r²SCAN+D3(BJ) predicts that the neutral point defect v_S (site 6 of 7) in Zr2Hf2S7Se (space group P3m1) (48-atom supercell) (remark: doubtful: the moment doesn't fit the electron count, so bands are partly filled on this k-mesh) has a total magnetic moment per cell of 1.778 μB and a highest spin magnetic moment among all atomic sites of 0.222 μB.